{"compound": "PdPtHgTe₃", "space_group": "C2/m, monoclinic", "method": "PW91", "D(E) averaged from about 0.4 eV below to about 0.4 eV above EF [states/eV per atom]": 0.293, "E_mix (ref. Pt₂HgTe₃ and Pd₂HgTe₃, both P3̄m1) [meV/atom]": 0.093}
{"compound": "Sc2CSe", "space_group": "R-3m", "system": "(11-20) surface, 7.0 Å film", "method": "DFT (PBE)", "electron affinity (EA) [eV]": 3.25}